DFT results

A neutral interstitial oxygen atom in Co₃Ti₅ (P6₃/mcm) (32-atom host supercell, Ti-rich regime) was studied in SOGGA (remark: doubtful: it includes the strain energy of another functional's geometry), where its defect formation energy equals -5.87 eV.
BiLiO₆Sc₂ (R3) was studied in r2SCAN+D3(BJ), where its E_f equals -2.59 eV atom⁻¹.